AlB2-type MgB2, Lu incorporated on the Mg sublattice, site fraction 1/24
functional: PBEsol
energy of substitution: -1.73 eV

L12-ordered Fe3Pt, Ag incorporated on the Fe sublattice, site fraction 1/24
functional: PBEsol
density of states N(E) averaged over approximately E_F ± 0.4 eV: 1.205 states/eV per atom
DOS spin polarization near E_F: -27.87 %
maximum local spin moment: 2.713 μ_B

NbW2Mo [No. 216], Ta incorporated on the W sublattice (next to 4 Mo and 4 W), site fraction 1/16
functional: PBEsol
energy of substitution: -0.18 eV

Ti4Ru3 [No. 148]
functional: r2SCAN
atomic volume: 14.7 Å³/atom